MgCaRb$_{2}$F$_{6}$ [Fm$\bar{3}$m] was studied in PBEsol, where its V/N equals 15.2 Å³ per atom.

Within r²SCAN-L, SnSi5C4Ge2 [P3m1] is found to have a V/N of 14.4 Å³ per atom.